Formula; Symmetry; Method; Result
BaFe₂F₈; #5; r²SCAN+U and HSE06; "maximum e33 over all directions 0.26 C/m2; maximum longitudinal piezoelectric strain coefficient 6.1 pC/N; max. piezo charge constant d (shear mode) 16.7 pC/N; hydrostatic piezoelectric strain coefficient (magnitude) 1.6 pC/N; longitudinal g_max 76.1 mV m/N; maximum thickness-mode electromechanical coupling coefficient k_t² 1.0 %"
Li3SbS3; Pna21; DFT (r2SCAN); "maximum e33 over all directions 0.28 C/m2; maximum longitudinal piezoelectric strain coefficient 6.9 pC/N; max. piezo charge constant d (shear mode) 11.4 pC/N; hydrostatic piezoelectric strain coefficient (magnitude) 0.2 pC/N; longitudinal g_max 45.2 mV m/N; maximum thickness-mode electromechanical coupling coefficient k_t² 0.9 %"
tetragonal lithamide; -; DFT (r2SCAN); "maximum e33 over all directions 0.09 C/m2; maximum longitudinal piezoelectric strain coefficient 3.2 pC/N; max. piezo charge constant d (shear mode) 10.9 pC/N; hydrostatic piezoelectric strain coefficient (magnitude) 0.0 pC/N; longitudinal g_max 55.8 mV m/N; maximum thickness-mode electromechanical coupling coefficient k_t² 0.3 %"
Ag2MgSiTe4; I-42m; r²SCAN+rVV10 and r²SCAN; "maximum e33 over all directions 0.12 C/m2; maximum longitudinal piezoelectric strain coefficient 3.3 pC/N; max. piezo charge constant d (shear mode) 7.8 pC/N; hydrostatic piezoelectric strain coefficient (magnitude) 0.0 pC/N; longitudinal g_max 38.1 mV m/N; maximum thickness-mode electromechanical coupling coefficient k_t² 0.2 %"
LaYCu₂O₂Se₂; #99; DFT (r2SCAN); "maximum e33 over all directions 0.58 C/m2; maximum longitudinal piezoelectric strain coefficient 13.3 pC/N; max. piezo charge constant d (shear mode) 33.7 pC/N; hydrostatic piezoelectric strain coefficient (magnitude) 1.5 pC/N; longitudinal g_max 70.6 mV m/N; maximum thickness-mode electromechanical coupling coefficient k_t² 1.5 %"
SrCaNiWO₆; #7; r²SCAN+U and HSE06; "maximum e33 over all directions 0.37 C/m2; maximum longitudinal piezoelectric strain coefficient 2.3 pC/N; max. piezo charge constant d (shear mode) 3.5 pC/N; hydrostatic piezoelectric strain coefficient (magnitude) 0.4 pC/N; longitudinal g_max 14.5 mV m/N; maximum thickness-mode electromechanical coupling coefficient k_t² 0.3 %"
Ca₂Bi₁₀O₁₇; #1; r²SCAN+rVV10 and r²SCAN; "maximum e33 over all directions 1.58 C/m2; maximum thickness-mode electromechanical coupling coefficient k_t² 6.9 %; maximum thickness-shear electromechanical coupling coefficient k² 4.1 %; largest effective transverse piezoelectric coefficient of a clamped film 0.88 C/m2"
beta-AgI; P63mc; r²SCAN+rVV10 and r²SCAN; "maximum e33 over all directions 0.27 C/m2; maximum longitudinal piezoelectric strain coefficient 20.9 pC/N; max. piezo charge constant d (shear mode) 39.3 pC/N; hydrostatic piezoelectric strain coefficient (magnitude) 1.2 pC/N; longitudinal g_max 322 mV m/N; maximum thickness-mode electromechanical coupling coefficient k_t² 2.9 %"